First-principles data

[r2SCAN+D3(BJ)] hafnium selenide (HfSe2) (#166) (remark: doubtful): atomic volume = 25.7 Å³/atom
[HSE06] Sn3Ge3Si2 (#6), As(Sn) center (next to 2 Ge, 1 Si and 1 Sn), site fraction 1/12: density of states within about 0.4 eV of the Fermi energy = 0.154 states/eV per atom
[WC] Ru-Ni-Al compound Ru6NiAl7 (#148), Hg(Al) center (next to 2 Ni and 6 Ru), site fraction 1/14: density of states within about 0.4 eV of the Fermi energy = 0.687 states/eV per atom
[PBEsol] Sr2Ba2P2O (#139): atomic volume = 27.6 Å³/atom
[PBEsol] NaCl-type ThGe, Si(Ge) center, site fraction 1/16: density of states within about 0.4 eV of the Fermi energy = 0.399 states/eV per atom
[r2SCAN+D4] Ga-Al compound Ga7Al3 (#12), (1 1 0) facet, 11.5 Å thin film: work function = 4.31 eV
[MS1] In-Ga-Sn compound InGaSn2 (#123), Cd(Ga) center, site fraction 1/8 (remark: doubtful: the cells may differ in a second way, such as a distortion that only some of them made, so their differences needn't come from the stated change): density of states within about 0.4 eV of the Fermi energy = 0.454 states/eV per atom
[HSE06] CdPbSrO2Cl2 (#8), v(Sr)× center, 28 atoms per supercell: theoretical largest Eg near the Fermi energy = 2.949 eV, theoretical energy gap between occupied and unoccupied states = 0.526 eV, net spin magnetization integrated over the cell = 2 Bohr magnetons, largest atomic spin magnetic moment = 0.384 Bohr magnetons
[TM] silver thallium iodide (AgTlI2) (#140), (1 0 1) facet, 11.1 Å thin film (remark: doubtful: it includes the strain energy of another functional's geometry): surface energy γ = 0.17 J m-2
[r2SCAN+SOC] Cd5S2Se3 (#119), v(S)× center, 30-atom supercell, referenced to the pure elements (remark: doubtful: it includes the strain energy of another functional's geometry): formation energy E_f = 3.12 eV
[HSE06] YVO4 (I41/amd), Se substituting for V, 1 in 6 (remark: doubtful: it includes the strain energy of another functional's geometry): energy of substitution = 8.50 eV
[r2SCAN] Y2Cu2Ga (C2/c), (010) surface, 8.1 Å film: density of states within about 0.2 eV of the Fermi energy = 0.778 states/eV per atom
[PBEsol] Heusler GaMnCo2 (#225), Si(Ga) center, site fraction 1/8: lattice parameter a = 5.623 angstrom, mean distance between the dopant and its 8 nearest neighbours = 2.378 angstrom, per-atom volume change ΔV/V0 = -0.527 %
[r2SCAN] WCs2ClBr5 (#107), Rb(Cs) center, site fraction 1/8: density of states within about 0.4 eV of the Fermi energy = 0.851 states/eV per atom
[HSE12s] yttrium zinc nitride (YZn3N3) (#194): theoretical largest Eg near the Fermi energy = 2.055 eV, theoretical energy gap between occupied and unoccupied states = 2.055 eV
[r2SCAN+SOC] Cd3MgSeTe3 (#156), F(i)× center, 32-atom supercell, referenced to the pure elements (remark: doubtful: it includes the strain energy of another functional's geometry): formation energy E_f = -2.93 eV
[HSE06] Ca3EuP2Br2 (Pm): theoretical E_gap = 1.18 eV
[PBEsol] Ag-Sn compound Ag8Sn (#139), Pb(Ag) center (next to 10 Ag and 2 Sn), site fraction 1/24: energy of substitution = 0.68 eV
[BEEF-vdW] niobium ruthenium boride (Nb2Ru6B) (#225), (1 1 1) facet, 18.2 Å thin film: density of states within about 0.2 eV of the Fermi energy = 0.920 states/eV per atom
[r2SCAN] Ru-Ni compound Ru5Ni3 (#156) (remark: without LO-TO splitting): highest Γ-point phonon frequency = 282 1/cm
[PBEsol] Au-Ni compound Au5Ni4 (#139): density of states within about 0.4 eV of the Fermi energy = 1.435 states/eV per atom, spin polarisation of the electronic states near the Fermi level = -26.20 %, largest atomic spin magnetic moment = 0.244 Bohr magnetons
[LDA] Sn2HfS2Se4, v(Se)× center (next to 2 Hf and 1 Sn) in a sheet, 27 atoms per supercell: electron affinity (EA) = 5.57 eV
[r2SCAN] Ga7AlP2As6 (R3m), In substituting for Ga (site 4 of 7), 1 in 21: energy of substitution = 0.20 eV
[PET-OMat-S (machine-learned potential)] Nb4TaSe2S2 (#12), Ta(Se)× center, 27-atom supercell, referenced to the pure elements: formation energy E_f = 3.54 eV